DFT results

formula	space group	system	method	net spin moment of the cell [μB]	largest spin moment on one atom [μB]
B₆P₅N	Cm	point defect Hg_{B} (site 4 of 4), 1 out of 24	mBJ	1	0.220